CsSnS3 [#2], (110) surface, 7.2 Å slab by HISS -> valence band maximum below the vacuum level 6.07 eV
GaAl2N3 [#9], (010) surface, 4.7 Å slab by DFT (r2SCAN) -> valence band maximum below the vacuum level 5.45 eV